## Co4NbW [#216]
r²SCAN results
remark: doubtful: the cell and its end members may not have kept one structure
ΔE_mix vs. Fd-3m NbCo2 and Fd-3m WCo2: -44.85 meV per atom